Computed values

MS0 gives SnCuLu (space group P63mc) a formation energy of -0.6 eV per atom. MACE-MPA-0+D3(BJ) (machine-learned potential) gives HfLi2Ca2Se5 (space group C2/m) a formation energy of -1.6 eV per atom.